DFT results

At the PBE0-D3(BJ)//ωB97X-D3(BJ) level, the gas-phase dissociative ionization e⁻ + As(SH)2 → As(SH) + SH⁺ + 2 e⁻ (remark: not checked against measurements) shows a thermochemical onset at 0 K of 12.95 eV.
According to CCSD(T)//ωB97X-D3(BJ), the gas-phase dissociative electron attachment e⁻ + TiF(NMe2) → Ti(NMe2)⁻ + F (remark: not checked against measurements) has a thermochemical onset at 0 K of 5.81 eV.
According to HISS, an O vacancy with an extra SH near the interface between amorphous InGaZnO₄ and its amorphous SiO₂ overlayer (structural model 2) (1.2 angstroms inside the InGaZnO₄ (amorphous) from interface 1) (remark: one site in one model; shallow levels aren't counted; the passivant doesn't stay bonded at the defect; includes a wider rearrangement of the stack) has a stable charge state q for any E_F in the a-InGaZnO₄ gap of 1 e.
According to RPBE//r2SCAN+rVV10, the reaction Br(g) → Br(surface) on Br/Ge(100), coverage 3.1 Br nm⁻², adsorbed on the clean p(2×2) buckled-dimer reconstruction (1.28 nm^2 surface supercell) (remark: r2SCAN+rVV10 missed its lab check on metals) has an average ΔE of reaction over the coverage range from zero to the present coverage of -2.63 eV.